{"formula": "WPd6Ga", "sg": "P4/mmm", "case": "-1% biaxial strain in the (100) plane", "xc": "r2SCAN meta-GGA", "density of states within about 0.2 eV of the Fermi level [states/eV per atom]": 0.650, "energy relative to the unstrained cell [meV/atom]": 2.506, "mean in-plane stress, positive in tension [GPa]": -2.796}
{"formula": "Co4PtAl5", "sg": "P4/mmm", "case": "+1.6% biaxial strain in the (001) plane", "xc": "DFT-LDA", "density of states within about 0.2 eV of the Fermi level [states/eV per atom]": 0.502}
{"formula": "AgCu2Al4", "sg": "R-3m", "xc": "mBEEF", "density of states within about 0.2 eV of the Fermi level [states/eV per atom]": 0.335}
{"formula": "orthorhombic AgCu₃Si₄Zr₂", "sg": "C222, #21", "xc": "revTPSS", "density of states within about 0.2 eV of the Fermi level [states/eV per atom]": 0.233}